DFT results

crystal  space group  theory  remark  result
Ruddlesden–Popper Sr3Ti2O7  -  Boltzmann equation in r2SCAN  -  relative coherence contribution to the lattice thermal conductivity at 300 K (r2SCAN) 17.42 %; lattice thermal conductivity anisotropy ratio κ_max/κ_min at 300 K (BTE, r2SCAN) 1.95; smallest principal value of the lattice thermal conductivity tensor at 300 K from the Boltzmann transport equation with r²SCAN 2.91 W/(m K); mean relative phonon linewidth at 300 K (r2SCAN) 4.2 %; direction-averaged lattice contribution to the thermal conductivity at 300 K from Boltzmann transport theory at the r2SCAN level 4.76 W/(m K)
monoclinic Ti5NbC3  C2/m, monoclinic  DFT (PBEsol)  -  cell volume per atom 13.1 Å3/atom
orthorhombic Sr2Au2Sn  Immm, orthorhombic  Eliashberg theory (on r2SCAN's linear response, with PBEsol's spin-orbit correction)  -  r2SCAN electronic specific heat coefficient γ, including any spin-orbit correction 3.98 mJ/(mol K²); superconducting transition temperature from anisotropic Eliashberg theory in r2SCAN, including any correction for spin-orbit coupling 0.0 K; λ_ep 0.34; superconducting T_c within the isotropic approximation to Eliashberg theory 0.0 K; r2SCAN λ⟨ω²⟩ with spin-orbit correction where applied 31 meV²; r2SCAN logarithmically averaged phonon energy ħω_log, with the spin-orbit coupling correction if any 8.0 meV
hexagonal LiCo6Ge6  P6/mmm, hexagonal  r2SCAN+DMFT at 600 K with a fixed double counting  with mostly assumed scattering  paramagnetic-state electron thermal conductivity at 600 K from dynamical mean-field theory 35.1 W/(m K)